Computed values

InGaZnO4 (amorphous, low density, 4.75 g/cm³), Ga atom (neighbours O at 1.84, 1.85 and 1.86 Å; H at 1.54 Å; nearest metal Zn at 2.75 Å; 1.54 Å from the defect) at an O vacancy holding one H (charge -1; as H on metal; the missing O was bonded to 1 In, 1 Ga and 1 Zn; nearest metals In at 1.7 Å, Zn at 1.8 Å, Ga at 2.3 Å, In at 3.7 Å and In at 4.2 Å) by r²SCAN ΔSCF (remark: not checked against measurements; a learned potential made the glass; metals trap two of the electrons, and in HSE06 such forms are almost never as stable as charge +1; without the cell's charged background, about 0.2 eV higher per unit of positive charge) -> ΔBE(Ga 2p) relative to the Ga mean in the defect-free film -0.57 eV
α-cristobalite SiO2(101) with 4.9 single silanols per nm², reaction O-SiMe3* + AlCl3 → O-AlCl2* + SiMe3Cl (inhibitor's displacement; following O-H* + SiMe3(NMe2) → O-SiMe3* + HNMe2; the grafted Si is bonded to one O of the surface), 1.63 nm² cell by rev-vdW-DF2//r²SCAN+rVV10 (remark: not checked against measurements; other bonds change too) -> reaction energy from separated reactants to separated products -0.76 eV, energy of reaction from isolated reactants to adsorbed products, before any product desorbs -1.31 eV, desorption energy of the gas-phase product 0.56 eV
gas-phase reaction H2O2 → 2 OH by PBE0-D3(BJ) (remark: not checked against measurements) -> molar enthalpy of reaction at 298 K 197.7 kJ/mol, ΔS_rxn (298 K, 1 bar) 135 J/(mol K)
hexagonal Ti5Si3 (P63/mcm), Co(Ti), lowest-energy inequivalent site by RPBE on r²SCAN geometries (remark: not checked against measurements) -> Co impurity formation energy, referenced to bulk Co and bulk Ti 0.81 eV
wurtzite AlN with Mg on 25% of the cation sites and Hf on 25% of the cation sites, stress-free, one quasi-random Al24Mg12Hf12N48 cell by r²SCAN+rVV10 -> ECN(N) 3.8, average bond length l_av of N 1.970 Å
TiN(111), with a full layer of O in the places of the next N, after adsorbing 6.5 F per nm², 0.93 nm² cell by r²SCAN+rVV10 (remark: a rebuilt layer, which a real surface needn't reach) -> mean net atomic charge (Bader) of added F with 1 Ti neighbours -0.58 e, r(F-Ti), average bond length for added F atoms bonded to 1 Ti 1.747 Å
the reaction TaI3* → TaI2* + I* on N-terminated ε-TaN(10-11) by harmonic transition-state theory on r²SCAN+rVV10//rev-vdW-DF2 (remark: the same calculation in rev-vdW-DF2 missed its lab check on barriers) -> log10 of the forward rate constant in s⁻¹ at 200 °C 11.9, log10 of the forward rate constant in s⁻¹ at 300 °C 12.0, log10 of the forward rate constant in s⁻¹ at 400 °C 12.0, log10 k_b (s⁻¹ per site, unit coverages) at 300 °C 10.5
aqueous conversion of [RuO2F3(H2O)]⁻ (distorted octahedral, triplet) to [RuO2F3]⁻ (trigonal bipyramidal, triplet), any H2O consumed or released counted as liquid water by ωB97M-V/SMD//B3LYP-D4 with no outer waters (remark: not checked against measurements) -> standard Gibbs energy change (ΔG°, 25 °C) -11.1 kJ/mol
bare Ru(0001) slab, C atom (in C9H15Pt; bonded to 3 H and Pt; one of 3 alike) of the adsorbed product of the step Pt(MeCp)Me3 → C9H15Pt* + H* (Pt(MeCp)Me3 dissociates at a C-H bond of the ring's methyl), at a coverage of 0.99/nm² by r²SCAN on r²SCAN+rVV10 geometries (remark: the product may have lower forms) -> C Bader charge (ground state) -0.12 e, range (max − min) of C 1s shifts over like atoms in the initial-state approximation 0.06 eV
HfCl4 on an a-Al2O3 surface with an OH density of 7.2 nm⁻², intact molecule, surface coverage 0.90 nm^-2 by r²SCAN+rVV10 (remark: one small patch, and a learned potential made the glass; the surface is metastable, as it has a lower form; a bond of the surface opens) -> q_ads (Bader, net) -0.18 e, change in vacuum level on adsorption 1.34 eV
CHCCHCHCC + O → CCCHCHCC + OH reaction with all species adsorbed on Mo(111) by rev-vdW-DF2 -> C-H bond length in the transition state (breaking bond) 1.42 Å, TS H···O distance (bond formation) 1.29 Å, ν_imag of the transition state (magnitude, slab frozen) 1542 cm^-1, Bader charge on the adsorbate in the transition state (net) -3.72 e, ΔZPE‡ (forward) -0.09 eV
bare Ir(111) slab, surface Ir atom (bonded to 9 Ir, and to 2 C of the adsorbate; 0.1 Å above the adsorbate-free surface's top heavy atom; one of 2 alike) beside intact adsorbed benzene, at a coverage of 0.98/nm² by r²SCAN+rVV10 -> d_min(Ir–Ir) 2.66 Å, largest bonded Ir–Ir distance 2.90 Å, interatomic distance of the Ir-C bond (substrate to adsorbate) 2.19 Å
isolated potassium adatom on an unsupported phosphorene monolayer by r²SCAN+rVV10 (remark: depends on the cell's size; a carrier spreads over the cell; such values missed their lab check) -> (0/+1) defect level above the top of the valence band 0.59 eV, (0/+1) defect level below the bottom of the conduction band 0.45 eV, CTL (+1/0) w.r.t. vacuum -4.61 eV
the gas-phase reaction MoCl4(NCMe)2 → MoCl3(NCMe)2 + Cl, NCMe: acetonitrile by ωB97M(2)//PBE0-D3(BJ) (remark: a ground state's spin is unsure) -> bond dissociation enthalpy, ΔH_298 284.5 kJ/mol
trigonal Pd2Al3 (P-3m1), stoichiometric composition by PBEsol + transition-state theory with r²SCAN vibrations (remark: the same calculation in r2SCAN missed its lab check on diffusion in compounds; a lower path may exist) -> local Arrhenius slope −k_B ∂ln D/∂(1/T) at 300 °C for net-transport, non-tracer D of Al within the basal plane 1.34 eV, common logarithm of the basal-plane net-transport diffusivity (not the tracer value) of aluminum in cm²/s at 100 °C -18.8, common logarithm of the basal-plane net-transport diffusivity (not the tracer value) of aluminum in cm²/s at 300 °C -12.5, common logarithm of the basal-plane net-transport diffusivity (not the tracer value) of aluminum in cm²/s at 400 °C -10.8
reaction of Rh(CH2CHCH2)(CO)2 with HCl to form RhCl(CO)2 and CH3CHCH2 in the gas phase by transition-state theory with Eckart tunneling on PW6B95-D3(BJ)//ωB97X-D3(BJ) (remark: the same calculation in ωB97M-V missed its lab check on rates; a lower saddle may exist) -> log10(k_∞/cm³ molecule⁻¹ s⁻¹) at 100 °C -23.2, log10(k_∞/cm³ molecule⁻¹ s⁻¹) at 200 °C -21.1, log10(k_∞/cm³ molecule⁻¹ s⁻¹) at 300 °C -19.8, log10(k_∞/cm³ molecule⁻¹ s⁻¹) at 400 °C -18.8